First-principles data

- titanium ditelluride (TiTe2) (#194): rVV10 frequency of the lowest Γ-point optical mode (negative values denote imaginary frequencies) 24.51 cm-1
- RbAu3Si (#160), +0.5% (11-20) biaxial strain: N12 frequency of the lowest Γ-point optical mode (negative values denote imaginary frequencies) 36.48 cm-1
- L12 NbRu3 (#221), -1% uniaxial deformation along [001]: PET-OMAD-S (machine-learned potential) frequency of the lowest Γ-point optical mode (negative values denote imaginary frequencies) 148.1 cm-1
- CaC4Se4 (I41/amd): GGA-PBEsol frequency of the lowest Γ-point optical mode (negative values denote imaginary frequencies) -33.57 cm-1